Simulation summary

With r2SCAN meta-GGA, we obtain for N on O's site near the interface of SiO2 on Si3N4 (0.3 Å into the amorphous SiO2 from interface 2, at a site bonded to 2 Si) (remark: one site in one model; one charge is only metastable; the same calculation in HSE06 missed its lab check) a defect level (+1/0) above EV of a-Si3N4 of -1.99 eV and a defect level (0/-1) above EV of a-Si3N4 of -0.10 eV.